First-principles data

crystal & space group & system & functional & result \\
\hline
orthorhombic YScGe$_{2}$ & Amm2 & - & r²SCAN & density of states within about 0.2 eV of the Fermi energy 0.475 states/eV per atom; ⟨v$_{F}$⟩ 4.764 10⁵ m/s \\
ScHfSnN & P63mc & - & optB88-vdW & density of states within about 0.2 eV of the Fermi energy 0.397 states/eV per atom \\
Sn4Te3Se & C2 & - & HSE06 & density of states within about 0.2 eV of the Fermi energy 0.160 states/eV per atom \\
cubic Pd$_{7}$Li & Fm$\bar{3}$m & lattice parameters set to Pd$_{7}$Ni values & TM & density of states within about 0.2 eV of the Fermi energy 1.456 states/eV per atom \\
rhombohedral Zr$_{2}$Ir$_{3}$Cd$_{2}$ & R$\bar{3}$m & +2.4% axial strain along [1$\bar{1}$00] at fixed cross-section & r²SCAN & density of states within about 0.2 eV of the Fermi energy 0.480 states/eV per atom; elastic strain energy 7.862 meV/atom; longitudinal stress in uniaxial tension (+) or compression (−) 5.381 GPa \\
TaS2 & R-3m & +2.25% shear strain between [11-20] and [1-100] & LDA & density of states within about 0.2 eV of the Fermi energy 0.527 states/eV per atom; ⟨v$_{F}$⟩ 5.082 10⁵ m/s \\
Co2PdNi2 & C2/m & - & PBEsol+SOC & density of states within about 0.2 eV of the Fermi energy 1.152 states/eV per atom; maximum site-projected spin moment 1.742 Bohr magnetons; maximum absolute site-resolved orbital moment m$_{orb}$ 0.080 Bohr magnetons \\
tetragonal ScTiNi$_{4}$Al$_{2}$ & P4/mmm & - & PBEsol & density of states within about 0.2 eV of the Fermi energy 0.663 states/eV per atom; shear modulus (VRH average) 69.76 GPa; Hill Young's modulus E$_{H}$ 182.7 GPa; c$_{11}$ 273.2 GPa; c$_{12}$ 82.81 GPa; c$_{13}$ 127.7 GPa \\